Formula	Case	Functional	Remark	Reaction energy with each species adsorbed separately [eV]
cyclo[C(CH$_2$CH$_3$)CH$_2$CH$_2$CHCH](ads) → EtCpH(ads) + H(ads) on rhodium(100)	EtCpH: 1-ethylcyclopentadiene	RPBE//rev-vdW-DF2	not checked against measurements	-0.27
CH$_2$C(C)OH* dissociation to CHC(C)OH* + H* at the (100) surface of iridium	-	optB88-vdW//rev-vdW-DF2	not checked against measurements	-0.26